Calculated properties

LAK ΔSCF on r2SCAN geometries predicts that an O atom (neighbours Ga at 1.86 Å (which has 3 O), Ga at 1.87 Å (4 O), In at 2.33 Å (5 O), In at 2.47 Å (6 O); 2.11 Å from the defect) at an O vacancy holding one H (charge +1; as H on metal; the missing O was bonded to 1 In and 2 Ga; nearest metals Ga at 1.7 Å, Ga at 1.9 Å, In at 2.2 Å, Ga at 3.4 Å and In at 3.4 Å) in amorphous In-Ga-Zn oxide (In:Ga:Zn = 1:4:1) (remark: not checked against measurements; a learned potential made the glass; without the cell's charged background, about 0.2 eV higher per unit of positive charge) has an oxygen 1s core-level binding energy minus its mean value in the film without defects of 0.70 eV.

r2SCAN ΔSCF gives an O atom (neighbours Zn at 2.00 Å (which has 4 O), Zn at 2.15 Å (3 O), In at 2.15 Å (5 O), In at 2.25 Å (5 O); 2.05 Å from the defect) at an O vacancy holding one H (charge -1; as H on metal; the missing O was bonded to 2 In and 1 Zn; nearest metals In at 2.0 Å, In at 2.1 Å, Zn at 2.7 Å, Zn at 3.5 Å and In at 3.6 Å) in InGaZnO₄ (amorphous, low density, 5.53 g/cm³) (remark: not checked against measurements; a learned potential made the glass; it may ionize in a larger cell; metals trap two of the electrons, and in HSE06 such forms are almost never as stable as charge +1; without the cell's charged background, about 0.2 eV higher per unit of positive charge) an oxygen 1s core-level binding energy minus its mean value in the film without defects of -0.95 eV.

HSE06 ΔSCF on r2SCAN geometries predicts that Zr-site Ge (GeZr) in m-ZrO₂ (charge 0, atom: O with 3 Zr at 2.06 to 2.12 Å, 2.9 Å from the defect) (remark: such values missed their lab check) has an O 1s core-level shift relative to the same site in the perfect crystal of -0.67 eV and an O 1s BE shift referenced to the mean over O sites in the pristine host of -0.42 eV.

PBEsol ΔSCF on HSE06 geometries predicts that an O atom (bonded to 1 Al at 1.87 Å and 2 Ga at 1.96 to 2.01 Å; 0.1 Å from the defect's centre; 1.5 Å into the Al0.25Ga0.75N from the interface at the Ga face (0001) of Al0.25Ga0.75N) at an N vacancy (charge +1; 1.5 Å into the Al0.25Ga0.75N from the interface at the Ga face (0001) of Al0.25Ga0.75N) in a stack of Al₂O₃/Al₀.₂₅Ga₀.₇₅N(0001) (remark: atoms' shifts narrowly missed their lab check; one small model of the interface; the glass has partly ordered; includes a wider rearrangement of the stack; atoms move off their sites; includes this model's interface dipole) has a ΔBE(O 1s) vs. the interior mean of defect-free amorphous Al₂O₃ of 0.52 eV, an O 1s binding energy shift due to initial-state effects, relative to the line averaged over the interior of the amorphous Al₂O₃ before the defect is introduced of 1.63 eV and a screening contribution to the O 1s binding-energy shift with respect to the average inside the a-Al₂O₃ without the defect of -1.11 eV.

r2SCAN ΔSCF on HSE06+D3(BJ) geometries gives an O atom (bonded to 4 Al at 1.87 to 2.25 Å; 3.1 Å into the amorphous Al2O3 from the interface) in a stack of amorphous Al2O3 on monolayer MoS2 (remark: atoms' shifts narrowly missed their lab check; one small model of the interface) an O 1s binding energy shift relative to the average inside the amorphous Al₂O₃ of -0.51 eV.

r2SCAN ΔSCF predicts that an O atom (of a hydroxyl; neighbours In at 2.14 Å (which has 6 O), In at 2.31 Å (6 O), In at 2.46 Å (6 O); H at 0.977 Å; 0.98 Å from the defect) at interstitial H (charge +1; as a hydroxyl; nearest metals In at 2.6 Å, In at 2.7 Å, In at 2.8 Å, Ga at 2.8 Å and In at 2.9 Å) in a-In–Ga–Zn–O with cation ratio In:Ga:Zn = 3:1:2 (remark: a learned potential made the glass; without the cell's charged background, about 0.2 eV higher per unit of positive charge) has an oxygen 1s core-level binding energy minus its mean value in the film without defects of 1.38 eV.

r2SCAN ΔSCF gives an O atom (neighbours Ga at 1.88 Å (which has 4 O), Ga at 1.92 Å (5 O), Zn at 1.93 Å (5 O); 2.4 Å from the defect) at interstitial H (charge -1; as H on metal; nearest metals Ga at 1.7 Å, Ga at 2.0 Å, Ga at 2.5 Å, Zn at 2.9 Å and Ga at 3.1 Å) in a-Ga-Zn-O (cation ratio Ga:Zn = 5:1) (remark: not checked against measurements; a learned potential made the glass; usually not the lowest form at this charge; without the cell's charged background, about 0.2 eV higher per unit of positive charge) an oxygen 1s core-level binding energy minus its mean value in the film without defects of -0.97 eV.

HSE06 ΔSCF on r2SCAN geometries predicts that C at an interstitial site (Cᵢ) in beta-Ga₂O₃ (charge +4, atom: O with 1 C at 1.29 Å and 1 Ga at 2.14 Å, 1.3 Å from the defect) (remark: such values missed their lab check) has an O 1s core-level shift relative to the same site in the perfect crystal of 4.30 eV and an O 1s BE shift referenced to the mean over O sites in the pristine host of 4.07 eV.